Simulation summary

An O atom (bonded to 2 Ga and 1 Zn; 2.88 Å from the defect) at an O vacancy holding two H (charge 0; as two H on metals; the missing O was bonded to 2 Ga and 1 Zn; nearest metals Ga at 1.7 Å, Ga at 1.9 Å, Zn at 2.0 Å, Zn at 3.8 Å and In at 3.9 Å) in non-crystalline InGaZnO₄ was studied in DFT (r2SCAN) (remark: not checked against measurements; a learned potential made the glass; with the core hole its sign may differ), where its initial-state O 1s binding-energy shift (relative to its element's mean in the defect-free film) equals 0.55 eV and its initial-state O 1s binding-energy shift (relative to the same atom without the defect) equals -0.14 eV.